Calculated properties

We ran r²SCAN on La4RuAg2 (C2/m) and found that its CIELAB lightness L* is 77, its colour parameter a* is 2, its color parameter b* is 0.00 and its metric chroma C*_ab is 2.
When Al3 Au6 Sr2 (No. 167) is calculated with r²SCAN, the CIELAB lightness L* is 82, the colour parameter a* is -2, the color parameter b* is 7 and the metric chroma C*_ab is 7.
We ran r²SCAN on Au1 Ho1 In1 (No. 189) and found that its CIELAB lightness L* is 80, its colour parameter a* is -2, its color parameter b* is 9 and its metric chroma C*_ab is 9.
We ran r2SCAN+rVV10 on La6 S1 Se5 (No. 12) and found that its CIELAB lightness L* is 57, its colour parameter a* is 13, its color parameter b* is 10 and its metric chroma C*_ab is 17.
When Cr1 Pd2 Rh5 (No. 139) is calculated with r²SCAN, the CIELAB lightness L* is 89, the colour parameter a* is 1, the color parameter b* is 2 and the metric chroma C*_ab is 2.
When Mg2 Sn2 Sr1 (No. 129) is calculated with r²SCAN, the CIELAB lightness L* is 78, the colour parameter a* is -5, the color parameter b* is 3 and the metric chroma C*_ab is 5.
When Au1 Pt3 Sb4 Sr2 (No. 115) is calculated with r²SCAN, the CIELAB lightness L* is 73, the colour parameter a* is 2, the color parameter b* is 4 and the metric chroma C*_ab is 5.
We ran r²SCAN on Au1 La1 Ni1 (No. 12) and found that its CIELAB lightness L* is 78, its colour parameter a* is 1, its color parameter b* is 4 and its metric chroma C*_ab is 4.
When C6 Cs1 (No. 194) is calculated with r²SCAN, the CIELAB lightness L* is 78, the colour parameter a* is -15, the color parameter b* is 65 and the metric chroma C*_ab is 67.
When Al3 La1 Zn2 (No. 191) is calculated with r²SCAN, the CIELAB lightness L* is 84, the colour parameter a* is -1, the color parameter b* is 0.00 and the metric chroma C*_ab is 1.
When La4 Mg1 (No. 166) is calculated with r²SCAN, the CIELAB lightness L* is 88, the colour parameter a* is 0.00, the color parameter b* is 1 and the metric chroma C*_ab is 1.
We ran r²SCAN on Co4 In1 Ti1 (No. 216) and found that its CIELAB lightness L* is 81, its colour parameter a* is 2, its color parameter b* is 2 and its metric chroma C*_ab is 2.
We ran r²SCAN on Sc6Ag2CO (Fm-3m) and found that its CIELAB lightness L* is 73, its colour parameter a* is -6, its color parameter b* is 2 and its metric chroma C*_ab is 6.
When Al2 Co1 Ta6 (No. 189) is calculated with r²SCAN, the CIELAB lightness L* is 78, the colour parameter a* is -1, the color parameter b* is 1 and the metric chroma C*_ab is 2.
When LaNiPdGa (R3m) is calculated with r²SCAN, the CIELAB lightness L* is 80, the colour parameter a* is -1, the color parameter b* is 4 and the metric chroma C*_ab is 4.
We ran r²SCAN on Au3 Ba1 Ga1 (No. 107) and found that its CIELAB lightness L* is 82, its colour parameter a* is -6, its color parameter b* is 2 and its metric chroma C*_ab is 7.